compound; symmetry; case; method; electronic density of states near the Fermi level (within about 0.2 eV) [states/eV per atom]; highest spin moment of any atom [μ_B]
cubic Co3W; Pm-3n; opposite spins on successive (111) layers; PBEsol; 1.175; 0.001